First-principles data

| formula | symmetry | system | method | remark | result |
|---|---|---|---|---|---|
| scandium indium aluminum nitride (Sc<sub>4</sub>InAlN<sub>6</sub>) | Cm, monoclinic | - | PBEsol | - | length of lattice vector a 16.29 Å; b lattice parameter 3.152 Å; c lattice constant 5.428 Å; density ρ 5.112 g/cc; nearest-neighbor distance averaged over all atoms 2.177 Å; β (conventional cell) 108.9 degrees |
| Mo1 Re1 S1 Se3 | P3m1, trigonal | - | HSE06 | - | calculated energy band gap 0.00 eV |
| lead ruthenium titanium oxide (Pb<sub>2</sub>RuTiO<sub>6</sub>) | I4/m, tetragonal | on the lattice of Pb2RuSnO6 | PBEsol | - | nearest-neighbor distance averaged over all atoms 2.141 Å; average Ti-site bond length (6 nearest neighbors) 2.008 Å |
| chromium molybdenum oxide (CrMoO<sub>6</sub>) | - | two-dimensional (2D) nanosheet, -1% biaxial strain in its plane | r2SCAN | - | hole effective mass m<sub>h</sub>* harmonically averaged over directions 1.104 m_e |
| Al5 As2 P3 | R3m, rhombohedral | - | PBE | - | m<sub>e</sub>* 0.33 m_e |
| Ge5 Si9 | R3m, rhombohedral | -0.5% biaxial strain in the (10-10) plane | PET-MAD-S 1.6 (machine-learned potential) | - | elastic strain energy 0.554 meV atom⁻¹; avg. in-plane stress (+ = tension) -0.858 GPa |
| indium aluminum gallium selenide (In<sub>5</sub>Al<sub>2</sub>GaSe<sub>8</sub>) | C2, monoclinic | - | r2SCAN | - | density ρ 5.138 g/cc; nearest-neighbor distance averaged over all atoms 2.588 Å; length of lattice vector a 11.50 Å; b lattice parameter 6.485 Å; c lattice constant 11.53 Å; β (conventional cell) 90.13 degrees |
| Cu-In compound CuIn | P3m1, trigonal | - | MACE-MPA-0 (machine-learned potential) | - | volume 19.1 Å3/atom |
| Li-Co-Zn-In compound Li<sub>4</sub>CoZnIn<sub>2</sub> | R3m, rhombohedral | +0.8% biaxial strain in the (10-10) plane | WC | - | volume 15.5 Å3/atom |
| niobium iron germanide (NbFe<sub>6</sub>Ge<sub>6</sub>) | P6/mmm, hexagonal | +1.5% shear strain between [1-100] and [0001] | PBE | - | nearest-neighbor distance averaged over all atoms 2.510 Å; minimum first-shell distance around Nb 2.729 Å; maximum first-shell Nb–neighbour separation r<sub>max</sub> 3.247 Å |
| Pb2CoSe2Te | P3m1 | - | PBEsol | - | volume 23.7 Å3/atom |
| Cd3 H4 O5 | P-3m1, trigonal | - | PBEsol+D3 | without LO-TO splitting | top zone-centre optical mode 3597 cm^-1 |